| Formula | Case | Functional | Remark | Result |
|---|---|---|---|---|
| amorphous SiO2 with 4.1 OH/nm² | bis(tert-butylimido)bis(dimethylamido)molybdenum adsorbed on a full inhibitor layer of trimethoxy(propyl)silane (bound by Si(nPr)(OMe)3 + H* → SiC5H13O2* + CH4O; 2.8 per nm²), less one molecule per cell,, 1.45 nm² supercell | transition-state theory on r²SCAN+rVV10 | not checked against measurements; one patch of a glass that a learned potential made; the slab has a lower form; with estimated vibrations | Arrhenius activation energy of molecular desorption at 250 °C 0.87 eV; log10 of the frequency factor for molecular desorption in s⁻¹ at 250 °C 19.7; log10(k_des/s⁻¹) for molecular desorption at 150 °C 9.4; log10(k_des/s⁻¹) for molecular desorption at 250 °C 11.4; log10(k_des/s⁻¹) for molecular desorption at 350 °C 12.7 |
| amorphous InGaZnO4 | O atom (neighbours Ga at 1.89 Å (which has 4 O), Zn at 1.98 Å (4 O), Zn at 2.07 Å (4 O), In at 2.24 Å (5 O); 3.23 Å from the defect) at an O vacancy (charge +2; the missing O was bonded to 1 In, 1 Ga and 1 Zn; nearest metals Zn at 2.0 Å, Ga at 2.3 Å, In at 2.5 Å, Ga at 3.1 Å and Ga at 3.3 Å) | r²SCAN with half a core hole | such values missed their lab check; a learned potential made the glass | ΔE_onset (O K-edge XAS, relative to the same atom without the defect) 0.25 eV; defect-induced shift of the same atom's O K-edge absorption centroid -0.04 eV |
| ZnCl2 adsorption complex on hydroxylated wz-ZnO(10-10) (3.0 terminal OH/nm², 3.0 bridging OH/nm², 3.0 H2O/nm²) | molecular adsorbate, areal density 0.75 nm⁻² | r²SCAN+rVV10 | not checked against measurements; a bond of the surface opens | ΔE_ads (negative means binding) -2.24 eV |
| Ir(111) surface with a 1/4 ML (2×2) oxygen overlayer in fcc hollow sites | C atom (bonded to 3 H and N; one of 8 alike) of intact adsorbed Zr(NMe2)4, θ = 0.98 nm⁻² | PBEsol ΔSCF on r²SCAN+rVV10 geometries | not checked against measurements | ΔEB(C 1s) relative to C bound to 3 H and N in TDMAZr vapor, vacuum-referenced by adding the adsorbate-free surface's work function -0.65 eV |